First-principles data

| Formula | Symmetry | Case | Functional | Result |
|---|---|---|---|---|
| Ti₃CN₂ | P-3m1 | (10-10) slab, slab thickness = 10.4 Å | PBEsol | surface energy 3.35 J/m2 |
| Mg₆AsP₃ | R-3m | - | PBE | orientationally averaged effective hole mass (harmonic average) 0.520 m_0 |